With r2SCAN on HSE06 geometries, we obtain for Ga on Al's site next to Ga on Al's site in α-Al2O3 [R-3c] (charge -1, spin 1/2, about C1 symmetry, nucleus: Al with 6 O at 1.80 to 1.99 Å, 3.72 Å from the atom with the most spin) (remark: this charge is never the stable one; the isotropic part lacks core polarization) an a_iso(²⁷Al) of 14.7 MHz and a b(²⁷Al) = (A∥ − A_iso)/2 of 0.54 MHz.
Calculations on the Hf(Al)–Si(Al) pair in wurtzite AlN [P63mc, #186] (charge +1, spin 1/2, about C1 symmetry, nucleus: Al with 4 N at 1.86 to 1.94 Å, 2.94 Å from the atom with the most spin) with HSE06 hybrid DFT (remark: sensitive to the k-mesh; the isotropic part lacks core polarization) yield an a_iso(²⁷Al) of -4.55 MHz and a b(²⁷Al) = (A∥ − A_iso)/2 of 2.77 MHz.